Computed values

formula; space group; case; theory; remark; solute-vacancy binding energy (positive if they attract) [eV]
nickel monoaluminide; Pm-3m, #221; vacancy-mediated Os diffusion, starting from Os on Al's site and a vacancy of Al, whose lowest pair has Os moved to Ni's site; PBEsol on r²SCAN geometries; "not checked against measurements; a lower, disordered structure isn't counted"; 0.18
RuSi; Pm-3m; V migration by the vacancy mechanism, on Ru's site, paired with a vacancy of Ru; optB86b-vdW on r²SCAN geometries; not checked against measurements; -0.16
Ti2AlC; P63/mmc, #194; vacancy-mediated Hf diffusion, on Al's site, paired with a vacancy of Al; optB86b-vdW on r²SCAN geometries; not checked against measurements; 0.03
tantalum nitride; P-6m2, #187; vacancy-mediated Ir diffusion, on N's site, paired with a vacancy of N; RPBE on r²SCAN geometries; not checked against measurements; 1.28
molybdenum disilicide; I4/mmm, #139; vacancy-mediated Mn diffusion, on Mo's site, paired with a vacancy of Mo; DFT-r2SCAN; "not checked against measurements; may not be converged with the cell's size"; 0.10
dinickel silicide; Pnma, #62; vacancy-mediated K diffusion, on Ni's site, paired with a vacancy of Ni, axes b < a < c; DFT-r2SCAN; "not checked against measurements; the host rearranges differently round the pair and the lone vacancy; in the lowest pair an atom of Si has filled the Ni vacancy and left its own site empty"; 0.94
Ti2CN; I41/amd, #141; vacancy-assisted diffusion of substitutional Ge on Ti sites, an ordered alloy; optB86b-vdW on r²SCAN geometries; not checked against measurements; 0.25
TiTaN2; I41/amd; Sn migration by the vacancy mechanism, an ordered alloy, on N's site, paired with a vacancy of N; PBEsol on r²SCAN geometries; not checked against measurements; 1.15